DFT results

Formula; Space group; System; Theory; Result; measured
hexagonal La2O3; P-3m1; -; PBEsol; "theoretical largest eigenvalue gap in the neighborhood of the Fermi level 3.793 eV; theoretical highest occupied to lowest unoccupied eigenvalue gap 3.793 eV"; band gap 5.8 eV (hexagonal)
Sc₃RhPd₂Ga₃; P6̄2m; -; r2SCAN; "length of lattice vector a 7.333 Å; unit-cell edge length c 3.279 Å"; -
Sr₂Cu₇AgAs₄; C2/m; close pair; SevenNet-l3i5 (machine-learned potential); pairwise interaction energy ΔE_int (positive = repulsive) 0.057 eV; -
SrAuP; P6₃/mmc; -; r2SCAN; "length of lattice vector a 4.345 Å; unit-cell edge length c 8.503 Å"; -